Computed values

We ran r2SCAN on a Ga atom (bonded to 4 O; 2.90 Å from the defect) at interstitial H (charge -1; as a hydroxyl; nearest metals Zn at 2.4 Å, In at 2.5 Å, In at 2.5 Å, In at 2.6 Å and Ga at 2.9 Å) in a-InGaZnO4 at a low density of 5.53 g/cm³ (remark: such values missed their lab check; a learned potential made the glass; it may ionize in a larger cell; metals trap two of the electrons, and in HSE06 such forms are almost never as stable as charge +1) and found that its C_Q(⁷¹Ga) is -26.3 MHz and its electric field gradient asymmetry parameter is 0.33.
When a Ga atom (bonded to 5 O; 2.16 Å from the defect) at an O vacancy (charge +2; the missing O was bonded to 3 Ga; nearest metals Ga at 2.2 Å, Ga at 2.3 Å, Ga at 2.7 Å, Ga at 3.3 Å and Ga at 3.8 Å) in glassy Ga2O3 is calculated with r2SCAN (remark: such values missed their lab check; a learned potential made the glass; the sign means little, as η is near 1), the C_Q(⁷¹Ga) is 6.3 MHz and the electric field gradient asymmetry parameter is 1.
We ran LAK on r2SCAN geometries on a Ga atom (bonded to 5 O at 1.88 to 2.12 Å) in In-Ga-Zn oxide (amorphous, 2:1:1 metal atomic ratio) (quenched structure 1, no defects) (remark: such values missed their lab check; a learned potential made the glass) and found that its C_Q(⁷¹Ga) is -26.8 MHz.
When a Ga atom (bonded to 4 O; 2.47 Å from the defect) at interstitial H (charge +1; as a hydroxyl; nearest metals Zn at 2.2 Å, Zn at 2.4 Å, Zn at 2.5 Å, Ga at 2.5 Å and In at 2.7 Å) in amorphous In-Ga-Zn oxide (In:Ga:Zn = 1:1:2) is calculated with LAK on r2SCAN geometries (remark: such values missed their lab check; a learned potential made the glass; the sign means little, as η is near 1), the C_Q(⁷¹Ga) is -4.7 MHz.